| compound | space group | theory | remark | formation energy from the elements [eV per atom] | observed |
|---|---|---|---|---|---|
| Ca2CuNSn | P4/mmm | GGA-PBEsol | - | -0.50 | - |
| SrIrFeB2 | I-4m2 | HSE06 | doubtful | -0.24 | - |
| Mg3Rh4Zr | P4/mmm | HSE06 | doubtful: it includes the strain energy of another functional's geometry | -0.87 | - |
| F2LaS2Sb | Pmn21 | HSE06+D3(BJ) | - | -2.34 | - |
| Cs2CdS2 | Ibam | MS1 | - | -1.07 | - |
| Hf2NZn | P63/mmc | r²SCAN | - | -1.04 | - |
| NiPt3Ti | Cm | r²SCAN+rVV10 | - | -0.60 | - |
| NaBeAs | P4/nmm | mBEEF | - | -0.49 | - |
| BrF3Sn2 | Cmcm | r²SCAN+rVV10 | - | -2.10 | - |
| wurtzstannite Cu2GeHgS4 | - | r²SCAN | - | -0.40 | - |
| Sr6PtAg | Amm2 | AM05 | doubtful: it includes the strain energy of another functional's geometry | -0.27 | - |
| La4MgN4Zn | Cmmm | HSE06 | - | -1.00 | - |
| AsGaIn3P3 | R3m | LDA | - | -0.23 | - |
| AlCa2GeP | P21/m | PET-OMAD-S (machine-learned potential) | - | -0.78 | - |
| Sc3Pt2Zn | P4/mmm | r²SCAN+SOC | - | -1.03 | - |
| La2O2Zn | I4/mmm | HSE06 | - | -2.39 | - |
| MgSe2TeZn2 | Cmc21 | GGA-PBEsol | - | -0.74 | - |
| Bi2Pb3Se6 | R-3m | SCAN+rVV10 | - | -0.45 | - |
| Pt4Sb4Sc3Y | P-43m | PET-OMAD-S (machine-learned potential) | - | -1.19 | - |
| Ga2S3 | Cmc21 | r²SCAN+D3(BJ) | - | -0.83 | Ga2S3 (Cc): formation enthalpy = -122.8 kcal/mol (298 K) |
| BaCa5Ga2O2 | I4/mmm | r²SCAN | - | -1.44 | - |
| S2Se4Zr3 | P3m1 | r²SCAN+rVV10 | - | -1.67 | - |
| F5NaORb2Zr | I4mm | LDA | - | -3.33 | - |
| YZrGe | P4/nmm | PET-OMAD-S (machine-learned potential) | - | -0.80 | - |
| half-Heusler IrSbZr | - | r²SCAN+D3(BJ)+SOC | - | -1.10 | - |
| CW2 | R-3m | RPA@r²SCAN | - | 0.00 | CW2 (P-3m1): formation enthalpy = -26.4 kJ/mol (298 K) |
| Al2As4Ga2InP | Cm | HSE06 | - | -0.51 | - |
| NbVN2 | Pmc21 | r²SCAN+D3(BJ)+SOC | - | -1.34 | - |
| B2C2Sr | P4/mbm | MS-B86bl | - | -0.32 | - |
| AgAu3In8 | Pm-3m | r²SCAN | - | -0.24 | - |
| HI2Rb | I4/mcm | r²SCAN | - | -1.00 | - |
| MoNb2Ru | P4/mmm | LAK | doubtful: it includes the strain energy of another functional's geometry | -0.30 | - |